{"formula": "N-for-O substitution in amorphous In-Ga oxide with 1 In to every 1 Ga", "case": "defect charge 0, two Ga–N bonds of 1.89 and 1.92 Å and one In–N bond of 2.11 Å", "xc": "r2SCAN meta-GGA", "remark": "a learned potential made the glass", "Bader charge on that N atom [e]": -1.23}
{"formula": "N on O's site in amorphous InGaZnO4 (cooled at 270 K/ps)", "case": "charge 0, with N bonded to Zn at 1.91 Å, In at 2.10 Å, In at 2.17 Å", "xc": "r2SCAN meta-GGA", "remark": "a learned potential made the glass", "Bader charge on that N atom [e]": -1.11}
{"formula": "N on O's site in amorphous In-Zn oxide (In:Zn = 2:1)", "case": "charge 0, with N bonded to In at 2.11 Å, In at 2.15 Å, In at 2.16 Å", "xc": "r2SCAN meta-GGA", "remark": "a learned potential made the glass", "Bader charge on that N atom [e]": -1.14}
{"formula": "N-for-O substitution in amorphous In-Zn oxide with 1 In to every 5 Zn", "case": "charge 0, with N bonded to Zn at 1.94 Å, Zn at 1.98 Å, Zn at 2.02 Å, Zn at 2.02 Å", "xc": "r2SCAN meta-GGA", "remark": "a learned potential made the glass", "Bader charge on that N atom [e]": -1.23}